First-principles data

When the removal of one surface atom as GeF4(g) on initially bare rutile GeO2(110), after replacing 3.7 O per nm² by 2 F each (1.07 nm² cell) is calculated with HSE06//r2SCAN+rVV10 (remark: not checked against measurements; an upper bound; sensitive to the slab's thickness), the energy required for removal at the least strongly held site found, any ligands being taken from the surface is 2.75 eV.
We ran HISS on a Ti–C defect pair (Ti(Si)–C(Si)) in beta-silicon nitride (spin magnetic moments of 1 and 0 μB in charge states +1 and 0, respectively, metastable in charge state 0) (remark: such values missed their lab check) and found that its emission FWHM at 0 K for electron capture in charge state +1 is 0.67 eV.
We ran ωB97X-D3(BJ) on gaseous GeI4 and found that its electric dipole magnitude is 0.00 D.
When the etch step (*O)2SiF2 + HCl(g) + H2O(g) → (*O)SiClF2 + *OH + H2O(g) (HCl breaking the Si-O back bond, with H2O as the proton's relay; once the site has reacted with 1 HF) on hydroxylated low-cristobalite SiO2(101) with 4.9 non-geminal silanols per nm² (periodic surface cell, 1.63 nm² in area) is calculated with r2SCAN+rVV10 (remark: this method missed its lab check on barriers; a higher saddle may lie on the way; the saddle covers only a later part of the step; the saddle covers only part of the step), the activation barrier relative to the adsorbed state is 1.01 eV.